Calculated properties

1. Sc4PS4 (I4/m): vdW-DF2 density of states within about 0.2 eV of the Fermi energy 0.318 states/eV per atom
2. gallium(III) telluride (No. 109), point defect Sb_Te (2-fold site), 1 out of 18: HSE06 computed largest spacing between adjacent energy levels near the Fermi level 0.885 eV, computed energy gap between occupied and unoccupied states 0.885 eV, total spin moment per cell 1 μB, largest on-site spin moment 0.383 μB [measured: undoped Ga2Te3 (F-43m): band gap = 1.1 eV (298 K)]